{"compound": "SnPtO4", "space_group": "Cmmm, #65", "method": "rSCAN", "remark": "doubtful: it includes the strain energy of another functional's geometry", "formation energy [eV/atom]": -1.3}
{"compound": "L12 TaCo3", "space_group": "Pm-3m, #221", "system": "point defect Bi(Ta), 1/8 substitution", "method": "optPBE-vdW", "average DOS within approximately ±0.4 eV of the Fermi level [states/eV per atom]": 1.163}
{"compound": "Au4Cu2Zn3", "space_group": "C2/m", "system": "(010) surface, 7.6 Å film", "method": "DFT (PBEsol)", "γ_surf [J/m²]": 1.4}
{"compound": "VCr7Fe", "space_group": "Fmm2", "method": "MACE-MPA-0 (machine-learned potential)", "bulk elastic modulus [GPa]": 220}
{"compound": "Cu2CdIn2Se5", "space_group": "Cm", "system": "(010) surface, 6.2 Å film", "method": "DFT (PBEsol)", "E_vac − E_CBM [eV]": 4.6}
{"compound": "Sc2HfGa(110) slab", "space_group": "P4/mmm, #123", "system": "4.5 Å slab", "method": "WC", "remark": "doubtful: it includes the strain energy of another functional's geometry", "γ_surf [J/m²]": 1.3}
{"compound": "Ta2NbSi2", "space_group": "P4/mbm", "method": "WC", "remark": "doubtful: it includes the strain energy of another functional's geometry", "formation energy [eV/atom]": -0.6}
{"compound": "Co3Al4", "space_group": "R3m, #160", "system": "point defect Ni(Co) (site 3 of 3), x_Ni = 16.7%", "method": "optPBE-vdW", "average DOS within approximately ±0.4 eV of the Fermi level [states/eV per atom]": 0.757, "spin polarization around the Fermi energy [%]": -32.43, "total spin moment m_s of the cell [μ_B]": 5.076, "largest atomic spin magnetic moment [μ_B]": 1.303}
{"compound": "V7Rh(100) slab", "space_group": "I4/mmm, #139", "system": "4.2 Å slab", "method": "HSE06 hybrid DFT", "calculated band-gap energy [eV]": 0.0}
{"compound": "TaNbMoP3", "space_group": "P3m1", "method": "optB86b-vdW", "average DOS within approximately ±0.4 eV of the Fermi level [states/eV per atom]": 0.364}
{"compound": "SrAgVTe3", "space_group": "P2_1/m, #11", "system": "neutral vanadium on the silver site, 24-site supercell", "method": "r2SCAN meta-GGA", "average DOS within approximately ±0.4 eV of the Fermi level [states/eV per atom]": 0.443, "spin polarization around the Fermi energy [%]": 88.80, "total spin moment m_s of the cell [μ_B]": 12, "largest atomic spin magnetic moment [μ_B]": 2.562}
{"compound": "Sc2Cu2Bi", "space_group": "P4/mbm, #127", "system": "point defect V(Cu) (q = 0), 30-atom cell, μ_i = μ_i(pure element)", "method": "HSE06 hybrid DFT", "remark": "doubtful: it includes the strain energy of another functional's geometry", "formation energy E_f [eV]": 0.7}
{"compound": "Ti4Mn4Co4Sn3Ge", "space_group": "P-43m", "method": "MACE-MPA-0 (machine-learned potential)", "polycrystalline transverse sound velocity [km s⁻¹]": 3.003, "Debye temperature from elastic constants [K]": 414.1}
{"compound": "gamma-GaSe", "space_group": "R3m", "system": "Ru substituting for Ga (site 2 of 2), 1 in 14", "method": "DFT-LDA", "total spin moment m_s of the cell [μ_B]": 1, "largest atomic spin magnetic moment [μ_B]": 0.501}
{"compound": "Pd4AuCu", "space_group": "P4/mmm, #123", "method": "DFT (PBEsol)", "stiffness matrix element C33 [GPa]": 220.1, "stiffness matrix element C44 [GPa]": 84.93, "Poisson's ratio (Hill)": 0.375, "longitudinal sound velocity v_l (polycrystalline) [km s⁻¹]": 4.478, "polycrystalline transverse sound velocity [km s⁻¹]": 2.003, "Debye temperature from elastic constants [K]": 276.3}
{"compound": "SrIr2Si2", "space_group": "P4/nmm", "system": "(100) surface, 4.1 Å film", "method": "MACE-MPA-0 (machine-learned potential)", "γ_surf [J/m²]": 1.3}
{"compound": "α-Ge3N4", "system": "point defect Be(Ge) (site 2 of 2), 1/12 substitution", "method": "DFT (PBEsol)", "remark": "doubtful: the moment doesn't fit the electron count, so bands are partly filled on this k-mesh", "total spin moment m_s of the cell [μ_B]": 1.5, "largest atomic spin magnetic moment [μ_B]": 0.253}
{"compound": "MgTi2Pt2(100) slab", "space_group": "P4/mbm, #127", "system": "11.3 Å slab", "method": "r2SCAN meta-GGA", "γ_surf [J/m²]": 2.3}
{"compound": "W2Ir5Pt", "space_group": "Amm2, #38", "method": "HSE06 hybrid DFT", "average DOS within approximately ±0.4 eV of the Fermi level [states/eV per atom]": 0.482}
{"compound": "La2PtCuGe4", "space_group": "Amm2", "system": "(010) surface, 10.9 Å film", "method": "r²SCAN+SOC", "remark": "doubtful: it includes the strain energy of another functional's geometry", "γ_surf [J/m²]": 1.2}
{"compound": "TiPt9Pd2", "space_group": "P4/mmm, #123", "system": "point defect Ti(Pt) (q = 0) (site 1 of 4), 24-atom cell, μ_i = μ_i(pure element)", "method": "r2SCAN meta-GGA", "formation energy E_f [eV]": -1.0}
{"compound": "Th2S2SeH2", "system": "point defect As(Se) in a sheet, 1/4 substitution", "method": "r2SCAN meta-GGA", "E_vac − E_CBM [eV]": 6.9}
{"compound": "Cd3HgO4", "space_group": "Pmmm", "method": "r²SCAN+D3(BJ)", "remark": "doubtful: two programs disagree under rev-vdW-DF2", "energy of mixing ΔE_mix (reference states: HgO and CdO, both in space group Pnma) [meV/atom]": 37.40}
{"compound": "Cr3PdN", "space_group": "Pm-3m", "system": "O substituting for N, 25% O", "method": "HSE06 hybrid DFT", "remark": "not the ground state; doubtful", "average DOS within approximately ±0.4 eV of the Fermi level [states/eV per atom]": 0.660}